Calculated properties

When Nb₃WC₄ (Fmm2, No. 42) is calculated with DFT-PBEsol, the volume is 11 Å³ per atom.

When the (101) surface of La2Zr2O5Te2 (I4/mmm) (8.1 Å film) is calculated with HISS, the ionization energy is 3.8 eV.

We ran DFT-HSE06 on HgZn₄Te₅ (I-4m2, No. 119) and found that its lattice constant a is 4.404 Å, its lattice constant c is 31.16 Å, its density is 6.044 g/cm³, its mean distance to the nearest neighbour is 2.683 Å and its shortest distance between two atoms is 2.664 Å.

When a (100)-oriented surface of YFeSi (P4/nmm, No. 129) (10.0 Å film) is calculated with AM05, the computed band gap is 0.0 eV.